[r²SCAN+rVV10] chlorine-terminated Si(111) surface, reaction GeH4(g) + Cl* → GeH3* + HCl(g) (exchange with a surface group; the two bonds swap partners) at a surface Si atom, cell area 1.15 nm²: change in outward electric dipole moment per cell on forming the activated complex from the unreacted surface = 0.26 e Å, q_Hirshfeld(reacting Si) at the TS = 0.07 e, q_Hirshfeld(reacting Cl) at the TS = -0.16 e, q_Hirshfeld(reacting Ge) at the TS = 0.28 e, q_Hirshfeld(reacting H) at the TS = -0.04 e, reaction-induced change in the cell's outward surface dipole, with any gaseous byproduct removed, relative to the surface before the step = 0.13 e Å